Ba5Hf2S11 (space group P1) | r2SCAN+rVV10 | E_form -2.00 eV per atom
Sc6Hf2WC8 (space group Cm) | DFT (r2SCAN) | E_form -0.67 eV per atom
Ga2O3 (space group C2/m) | r2SCAN+rVV10 | E_form -2.07 eV per atom; vs measured: Ga2O3 (monoclinic, C2/m): formation enthalpy = -1089.1 kJ/mol (298 K)
SrAg24Ni7F48 (space group P-1) | r2SCAN+U | E_form -1.62 eV per atom
SiC (space group P3m1) | DFT (r2SCAN) | E_form -0.17 eV per atom; vs measured: SiC (phase not stated): formation enthalpy = -66.2 kJ/mol, or -0.343 eV/atom (298 K)
Ni2PtRhO8 (space group P2/m) | DFT (r2SCAN) | E_form -0.80 eV per atom
KBa5SiAsO2 (space group Pmc21) | r2SCAN+rVV10 | E_form -1.59 eV per atom
Fe3Pt2Ga (space group Immm) | DFT (r2SCAN) | E_form -0.33 eV per atom
La2OTe2 (space group C2/m) | DFT (r2SCAN) | E_form -2.51 eV per atom
KCa23BiZr3O32 (space group Amm2) | r2SCAN0 | E_form -3.14 eV per atom
Cu2GaBi2 (space group I4/mmm) | DFT (r2SCAN) | E_form 0.17 eV per atom
InPO3 (space group P21) | vdW-DF3-opt2 | E_form -1.85 eV per atom
Ba2La2CuO3N2 (space group Immm) | DFT (r2SCAN) | E_form -1.98 eV per atom
NaHf2N3 (space group P63/mmc) | DFT (r2SCAN) | E_form -1.66 eV per atom
LaBiO4 (space group C2/c) | DFT (r2SCAN) | E_form -2.16 eV per atom
BaGeAs2 (space group I-42d) | DFT (r2SCAN) | E_form -0.71 eV per atom